Calculated properties

PBEsol on HSE06 geometries predicts that F incorporated on the O sublattice complexed with Cl incorporated on the O sublattice in m-zirconium(IV) oxide (charge +1, spin 1/2, on the O site with 3 Zr at a mean 2.09 Å and the O site with 3 Zr at a mean 2.09 Å, about C1 symmetry, nucleus: Cl with 3 Zr at 2.45 to 2.64 Å, 1 F at 2.61 Å and 3 O at 2.69 to 2.79 Å, part of the defect, 2.45 Å from the atom with the most spin) has a quadrupolar coupling constant CQ of chlorine-35 of 10.6 MHz and a N↑ − N↓ in the atom's Voronoi cell of 0.019 electrons.